## amorphous InGaZnO4 of low density (5.53 g/cm³), O atom (bonded to 2 In and 1 Zn; 2.02 Å from the defect) at an O vacancy (charge 0; the missing O was bonded to 3 In and 1 Zn; nearest metals In at 1.7 Å, Zn at 2.0 Å, In at 2.5 Å, In at 2.9 Å and In at 2.9 Å)
DFT-r2SCAN results
remark: such values missed their lab check; a learned potential made the glass
C_Q (e²qQ/h) of ¹⁷O: 4.56 MHz
asymmetry η_Q of the quadrupole coupling tensor: 0.70